| compound | symmetry | method | lowest optical-branch frequency at the BZ center (negative for an imaginary mode) [cm^-1] |
|---|---|---|---|
| Mg2Y3Au2AgIn | #38 | GGA-PBEsol | 74.47 |
| HfZrSn2S8 | #119 | GGA-PBEsol | -59.55 |
| Sc4Pt3Ga | #166 | GGA-PBEsol | 14.25 |
| Y6ZnSe5 | C2/m | GGA-PBEsol | 82.07 |
| RuZn2Si | P63/mmc | GGA-PBEsol | 92.08 |
| Hg2Zn3Te5 | #8 | GGA-PBEsol | 23.30 |
| PtPdAgB | R3m | PET-OMAD-S (machine-learned potential) | 69.19 |
| W2S3Te | #8 | rVV10 | 101.4 |
| YScIr | #189 | MACE-MPA-0 (machine-learned potential) | 54.30 |
| Ru3Pt2Ag | Cm | GGA-PBEsol | 72.07 |
| ScTiIr | #62 | MACE-MPA-0 (machine-learned potential) | 63.35 |
| AgInTiS3 | #63 | PET-MAD-S 1.6 (machine-learned potential) | 20.06 |